{"compound": "FeGa2Te4", "space_group": "No. 111", "method": "HSE", "remark": "not the ground state", "computed bandgap [eV]": 0.9}
{"compound": "KRhS2", "space_group": "No. 164", "method": "r²SCAN", "mass density [g/cm³]": 4.231, "mean nearest-neighbor separation [Å]": 2.595, "a [Å]": 3.657, "unit-cell parameter c [Å]": 6.986, "average distance from the K site to its 8 nearest neighbors [Å]": 3.228}